DFT results

Formula  Symmetry  Case  Functional  Result
BiFe2O6Sb  R3, no. 146  -  r2SCAN+U  highest longitudinal piezoelectric charge constant 134.7 pC/N; piezoelectric coefficient e33 along the direction of its maximum 3.90 C m⁻²; maximum e31,f 5.66 C m⁻²; hydrostatic piezoelectric strain constant 40.9 pC/N; lowest principal piezoelectric d coefficient (E ∥ polar axis) 8.7 pC/N; largest shear piezoelectric strain constant 266.1 pC/N
C6La2Sr  P21/c, no. 14  temperature: 900, bands: hse06, carriers: electrons, doping: 19  r2SCAN's bands fitted to HSE06's (with spin-orbit coupling)  SOC-included HSE06 gap of the input bands 1.68 eV
FMg3N3Nb  R3m, no. 160  -  r²SCAN  hyperbolic bandwidth 0.89 eV; C* 12; perceptual lightness L* 51; a* value -7; colour coordinate b* -10; minimum plasma frequency over polarization directions 0.17 eV
HoNbO3  Ima2, no. 46  temperature: 300  Boltzmann equation in PET-OMat, on a structure that the potential relaxed and DFT didn't  wave-like tunneling fraction of κL at 300 K from the Boltzmann transport equation with a machine learning potential 2.30 %; four-phonon scattering fraction for heat-carrying phonons at 300 K (BTE, MLIP) 4.1 %; phonon mean free path at 50% cumulative lattice thermal conductivity at 300 K (BTE, machine-learning potential) 31.7 nm; lattice thermal conductivity along the a axis at 300 K from the Boltzmann transport equation with a machine learning interatomic potential 25.51 W/(m·K); κL along b at 300 K (BTE, MLIP) 5.10 W/(m·K); phonon thermal conductivity along the c axis at 300 K from the BTE with an ML potential 19.77 W/(m·K)